We ran HSE06 fit to orders on La2Tc3O9 (I23) (transition: Néel) and found that its Weiss temperature θ from exchange constants fitted to HSE06 spin-configuration energies is -953 K.
We ran DFT (r2SCAN) on the (101) Ba3Ta4ReO15 surface (#127) (remark: perhaps lowered by a distortion) and found that its surface energy per unit area is 1.14 J/m².
We ran r2SCAN+DMFT on the frontier bands at 300 K, paramagnetic on Na2NbSe3 (#162) (bands: r2scan, kelvin: 300) and found that its band gap in the paramagnetic state (frontier-band DMFT) is 0.0 eV and its single-axis long-lived local moment of the paramagnetic phase with the frontier bands treated in DMFT is 0.6 μB.
When Zr5Se4 (#87) is calculated with DFT (r2SCAN), the calculated density is 6.40 g/cm^3, the ΔE vs. competing phases is 108 meV atom⁻¹, the cohesive energy (E_coh) is 5.56 eV atom⁻¹ and the density of states at the Fermi level is 0.64 per eV per atom.
We ran DFT-PBEsol on TiNb2S4 (#58) and found that its calculated density is 5.15 g/cm^3, its ΔE vs. competing phases is 19 meV atom⁻¹ and its density of states at the Fermi level is 0.36 per eV per atom.
We ran r2SCAN+U, by a search for non-collinear orders on MnSc2O4 (#227) and found that its total magnetic moment allowing for noncollinear order is 0.00 μB per formula unit.
We ran DFT (r2SCAN) on MgCrP (#166) and found that its maximum local moment m_max is 3.53 μB, its magnetization is 0.00 T and its E(lowest non-FM order) − E(FM) is -347 meV per magnetic atom.
We ran DFT (r2SCAN) on ScMo2N3 (#1) (no spin) and found that its ΔH_f is -1.03 eV atom⁻¹.
We ran r2SCAN+rVV10 on the (110) Cd4TeSeS2 surface (#121) and found that its surface energy per unit area is 0.47 J/m².
When Fe2MoO5 (#11) is calculated with r2SCAN+U, the magnetization allowing for noncollinear spins is 0.00 T and the net magnetic moment per magnetic atom with unconstrained spin directions is 0.00 μB.
We ran DFT (r2SCAN) on BaAlRhO4 (#143) and found that its V/N is 15.9 Å3/atom.
We ran DFT-PBEsol on La2MnGa10 (#139) and found that its bulk modulus K is 79 GPa.
When the (10-1) facet of calcium dicarbide (CaC2) (#3) is calculated with DFT (r2SCAN), the ionization potential is 2.27 eV.
When CaV2O5 (#59) is calculated with r2SCAN+U, the calculated band gap E_g is 1.69 eV.
When CuMg2GaS4 (#82) is calculated with DFT (r2SCAN), the V/N is 20.6 Å3/atom.
When Ag2ZnSnS3 (P1) is calculated with r2SCAN+rVV10, the V/N is 21.0 Å3/atom.